compound  symmetry  method  remark  Pb<sub>2</sub>Sn<sub>4</sub>TeSSe<sub>4</sub>–Hg<sub>2</sub>Sn<sub>4</sub>TeSSe<sub>4</sub> mixing energy (Cmmm endmembers as reference) [meV per atom]
HgPbSn₄TeSSe₄  No. 65  LDA  doubtful: it includes the strain energy of another functional's geometry  1.282